Simulation summary

Within diffusion Monte Carlo on cohesion (with LDA's fixed nodes, against r²SCAN+rVV10), antifluorite Ca2Si is found to have a ΔE_coh (DMC − DFT) of -0.41 eV per atom. Within diffusion Monte Carlo on cohesion (with LDA's fixed nodes, against r²SCAN+rVV10), Y4SbO4Br (Cmmm, no. 65) is found to have a ΔE_coh (DMC − DFT) of -0.02 eV per atom. Te2S (C2, no. 5) was studied in diffusion Monte Carlo on cohesion (with LDA's fixed nodes, against r²SCAN+rVV10), where its ΔE_coh (DMC − DFT) equals -0.25 eV per atom. Within diffusion Monte Carlo on cohesion (with LDA's fixed nodes, against r²SCAN), γ-P3N5 (Imm2, no. 44) is found to have a ΔE_coh (DMC − DFT) of -0.03 eV per atom.